DFT results

compound  space group  case  theory  surface energy [J/m2]
WPd12  #204  (321) surface plane  r²SCAN  1.8